First-principles data

interstitial O in amorphous InGaZnO4 (cooled at 270 K/ps), charge -1, with O bonded to Ga at 1.97 Å, Ga at 2.04 Å, Ga at 2.08 Å
functional: r²SCAN
remark: a learned potential made the glass; a lower form of another sort isn't counted; the holes would rather be in the valence band
Bader charge on that O atom: -0.95 e